First-principles data

Compound	System	Theory	Remark	Segregation energy from a substitutional site in bulk WSi2 (negative if bound) (most stable site) [eV]
Si substituting for W at the (112)[1-10] symmetric tilt grain boundary in C11b WSi2	one antisite atom per 0.82 nm²	PBEsol	not checked against measurements; the antisite atom relaxes over 1 Å off that site	-2.54